DFT results

Task: estimate the HSE06 result for a Ba–C defect pair (Ba_Hf–C_O) in monoclinic HfO2 (charge +1, spin 1/2, on the O site with 3 Hf at a mean 2.08 Å, about C1 symmetry, nucleus: Hf with 6 O at 2.07 to 2.22 Å and 1 C at 2.37 Å, 2.37 Å from the atom with the most spin) (remark: this charge is never the stable one; the isotropic part lacks core polarization).
Answer: hafnium-177 hyperfine interaction tensor eigenvalue closest to zero -11.6 MHz, intermediate-magnitude principal value of the ¹⁷⁷Hf hyperfine tensor -16.2 MHz and largest-magnitude principal value of the ¹⁷⁷Hf hyperfine tensor -17.8 MHz